Simulation summary

amorphous HfO2 surface with an OH density of 6.7 nm⁻², reaction [C4H9S]* + LaCp3 → C5H5* + [C4H9S]La(C5H5)2* (LaCp3 = tris(cyclopentadienyl)lanthanum) at a full inhibitor layer of butanethiol (bound by BuSH + OH* → C4H9S* + H2O; 3.3 per nm²), 1.19 nm² cell / r2SCAN+rVV10 (remark: an unconfirmed saddle; one patch of a glass that a learned potential made) / reacting La···S separation at the transition state 2.97 angstrom / reacting C···Hf separation at the transition state 3.23 angstrom / reacting lanthanum–carbon distance at the transition state, shortest of 5 2.83 angstrom / d(La–C)_TS, longest of 5 reacting pairs 2.93 angstrom / reacting S···Hf separation at the transition state 3.96 angstrom